N–Zn pair (neutral atoms, isolated), for the lowest-energy unrestricted determinant found by scalar-relativistic r2SCAN -> net number of unpaired spins (0.125 Å apart) 1, net number of unpaired spins (0.15 Å apart) 1, net number of unpaired spins (0.2 Å apart) 1, net number of unpaired spins (0.25 Å apart) 1, net number of unpaired spins (0.3 Å apart) 1, net number of unpaired spins (0.35 Å apart) 1
Ru (0001), bare, reaction C2H5O* + H2O → EtOH + OH* at a full inhibitor layer of ethanol (bound by EtOH → C2H5O* + ½ H2; 5.7 per nm²), in-plane cell area 1.57 nm² by r2SCAN+rVV10 (remark: this method missed its lab check on layers' densities and losses; a barrierless path may exist) -> transition-state energy (relative to the separated reactants) -0.49 eV
gas-phase reaction BiBr2 → BiBr + Br by a collision-limit estimate on PBE0-D3(BJ) (remark: not checked against measurements; spin-orbit coupling is treated only roughly) -> log10 of an upper bound on the high-pressure rate constant in s⁻¹ (200 °C) -8.8, log10 of an upper bound on the high-pressure rate constant in s⁻¹ (300 °C) -4.6, log10 of an upper bound on the high-pressure rate constant in s⁻¹ (400 °C) -1.7
gas-phase dissociative ionization e⁻ + GeH3Ph → GeH2Ph + H⁺ + 2 e⁻ by PBE0-D3(BJ)//ωB97X-D3(BJ) (remark: not checked against measurements) -> thermochemical threshold energy at 0 K 17.00 eV
o-ZrO<sub>2</sub> (Pca2₁, polar), (001) film, in-plane biaxial strain +1%, best (lowest) unconstrained path found for reversing P in 32 f.u. by DFT (LDA) (remark: not checked against measurements) -> switching barrier 33.9 meV per formula unit
a vacancy of Pb paired with a vacancy of O at the 180° domain wall on (100) in tetragonal PbTiO3, with a and b clamped to SrTiO3, charge 0, defect at (0, 0, 0) and (-0.5, -0.5, 0) of the non-polar parent's cell, one defect per 65 Å² of wall, wall moving held flat by r2SCAN on r2SCAN+rVV10 geometries (remark: not checked against measurements; the defect partly reverses its neighbours) -> barrier for the wall to step through the defect (easier direction) 0.096 eV, barrier for the wall to step through the defect (harder direction) 0.208 eV, highest overall climb for the wall to pass the defect (easier direction) 0.769 eV, highest overall climb for the wall to pass the defect (harder direction) 0.769 eV
Si<sub>2</sub>Cl<sub>6</sub> on Si-terminated NiSi<sub>2</sub>(111) by optB88-vdW//rev-vdW-DF2 (remark: the same calculation in rev-vdW-DF2 missed its lab check on binding energies) -> harmonic free energy of adsorption at 10 Pa (200 °C) 0.66 eV, harmonic free energy of adsorption at 10 Pa (300 °C) 0.92 eV, harmonic free energy of adsorption at 10 Pa (400 °C) 1.17 eV
Ag (silver) (Fm-3m, No. 225), sheared along [1-10] on (110), cell otherwise free to relax by DFT (r2SCAN) (remark: not checked against measurements; so low a stress is rough, and there may be a later peak) -> engineering shear strain at the peak stress 14 %
ion-pair production in the gas phase (e + SiFClI → SiFCl⁺ + I⁻ + e) by CCSD(T)//ωB97X-D3(BJ) (remark: not checked against measurements) -> thermochemical threshold energy at 0 K 8.37 eV
ZnO (zinc oxide), Y incorporated on the Zn sublattice, lowest-energy configuration for each charge state by DD-r2SCAN (remark: not checked against measurements) -> lowest principal value of the elastic dipole (positive if it expands the crystal) (charge +1, Fermi level at the valence band top) 7.8 eV, middle principal value of the elastic dipole (positive if it expands the crystal) (charge +1, Fermi level at the valence band top) 12.8 eV, highest principal value of the elastic dipole (positive if it expands the crystal) (charge +1, Fermi level at the valence band top) 12.8 eV
rock salt-type AlN:Ca,Ge (8.33% Ca, 8.33% Ge, relative to all cations), zero pressure, one Al<sub>40</sub>Ca<sub>4</sub>Ge<sub>4</sub>N<sub>48</sub> SQS by HSE06 on r2SCAN+rVV10 geometries (remark: this method missed its lab check) -> calculated band gap (counting any defect levels) 4.0 eV
amorphous phase of InGaZnO<sub>4</sub> (270 K/ps quench), O atom (bonded to 3 In and 1 Ga; 2.78 Å from the defect) at interstitial H (charge -1; as H on metal; nearest metals Zn at 1.7 Å, In at 1.9 Å, Zn at 2.6 Å, Ga at 2.8 Å and Ga at 3.0 Å) by DFT (r2SCAN) (remark: not checked against measurements; a learned potential made the glass; usually not the lowest form at this charge; without the cell's charged background, about 0.2 eV higher per unit of positive charge; with the core hole its sign may differ) -> initial-state O 1s binding-energy shift (relative to its element's mean in the defect-free film) -0.15 eV, initial-state O 1s binding-energy shift (relative to the same atom without the defect) -0.22 eV
antipolar Pbca-HfO<sub>2</sub> with 6.25% of the host cations replaced by silicon, in-plane lattice fixed to the polar phase's (111) plane at 0% biaxial strain, most stable orientation of this phase, one Hf<sub>30</sub>Si<sub>2</sub>O<sub>64</sub> special quasirandom structure by DFT (r2SCAN) (remark: not checked against measurements) -> energy relative to the polar Pca21 film 25.1 meV per formula unit
gaseous TiF4(OMe2), name: (dimethyl ether)tetrafluorotitanium by ωB97X-D3(BJ) -> Hirshfeld charge on the Ti atom 0.70 e, least positive Hirshfeld charge on one F atom -0.24 e, most positive Hirshfeld charge on one F atom -0.23 e, Hirshfeld charge on the dimethyl ether ligand 0.23 e
amorphous indium gallium zinc oxide with an atomic ratio of In:Ga:Zn = 2:1:2, O atom (bonded to 3 In; to 3 In and 1 Zn without the defect; 2.55 Å from the defect) at an O vacancy holding one H (charge -1; as H on metal; the missing O was bonded to 2 In and 2 Zn; nearest metals In at 2.2 Å, In at 2.2 Å, Zn at 2.5 Å, Zn at 2.9 Å and Zn at 3.0 Å) by HSE06 on r2SCAN geometries (remark: such values missed their lab check; a learned potential made the glass; it may ionize in a larger cell; metals trap two of the electrons, and in HSE06 such forms are almost never as stable as charge +1; includes a lasting rearrangement of the glass) -> quadrupole coupling C_Q of ¹⁷O 4.20 MHz
the aqueous reaction SiF2(OSiH3)2 + H2SO4 → SiF2(OSiH3)(OS(O)2(OH)) + SiH3(OH), undissociated molecules at 1 mol/L in pure water, no explicit solvent by DLPNO-CCSD(T)/CBS//B3LYP-D4 plus ωB97M-V/SMD solvation (remark: checked against only a few measurements) -> Gibbs energy of reaction at 25 °C 42.8 kJ/mol
gaseous GeEtCl3⁺, doublet, cation of: trichloro(ethyl)germane by ωB97X-D3(BJ) -> zero-point energy 1.850 eV
Mo (110), bare, reaction Mo(PhEt)2 → C16H19Mo* + H* (by C-H scission; Mo(PhEt)2 = bis(ethylbenzene)molybdenum) at a full inhibitor layer of ethanol (bound by EtOH → C2H5O* + ½ H2; 5.9 per nm²), less one molecule per cell,, in-plane cell area 1.54 nm² by r2SCAN+rVV10 (remark: an unconfirmed saddle; the inhibitors move aside, over an unknown barrier; the reference layer relaxed to a lower form) -> reacting C-H distance at the transition state 1.43 Å, reacting H-Mo distance at the transition state 2.05 Å, reacting C-Mo distance at the transition state 2.53 Å
VN (vanadium nitride) (P-6m2, No. 187), vacancy-mediated migration of Ru, N-site substitutional–vacancy pair, vacancy also on the N site by DFT (r2SCAN) -> Bader charge of Ru (at the transition state) -0.79 e, magnetic moment of Ru (at the transition state) 0.0 μB, relaxation volume (at the transition state) 16.7 Å³, shortest Ru-N distance (at the transition state) 2.11 Å, shortest Ru-V distance (at the transition state) 2.15 Å
V2N (P-31m), Ru on V's site by DFT (r2SCAN) (remark: not checked against measurements) -> solution energy (against bulk Ru and bulk V) 2.11 eV
[VO(H<sub>3</sub>SiO<sub>4</sub>)(OH)<sub>2</sub>] (solvent: water), tetrahedral, singlet, ligand bound by 1 O, protonated at O ×3; ligand, in any protonation state: silicate by B3LYP-D4/C-PCM with no outer waters -> highest harmonic wavenumber 3811 cm-1
SiBrI<sub>2</sub>(a) → SiI<sub>2</sub>(a) + Br(a) on the Si-terminated (10-12) face of NbSi<sub>2</sub> by harmonic transition-state theory on optB88-vdW//rev-vdW-DF2 (remark: the same calculation in rev-vdW-DF2 missed its lab check on barriers; the surface itself rearranges) -> log10 of the backward rate constant in s⁻¹ (300 °C, per site at unit coverages) 6.5
initially clean anatase TiO<sub>2</sub>(101) after adsorption of 0.9 HCl/nm², reaction HCl(g) → HCl(surface, split or whole), 1.16 nm² slab cell by RPBE//r2SCAN+rVV10 (remark: not checked against measurements) -> mean reaction energy (from zero up to this coverage) -0.42 eV
HfF<sub>4</sub> adsorbate on the clean (111) surface of copper, adsorbed without dissociation, 1.14/nm² by r2SCAN+rVV10 -> shortest bond from adsorbate Hf to surface Cu 2.94 Å, shortest bond from adsorbate F to surface Cu 2.15 Å, largest change in Hf-F bond length on adsorption 0.106 Å